Calculated properties

ordered Cs₀.₂₅Rb₀.₅K₀.₂₅I (Cmmm)
functional: LDA
formation energy: -2.0 eV per atom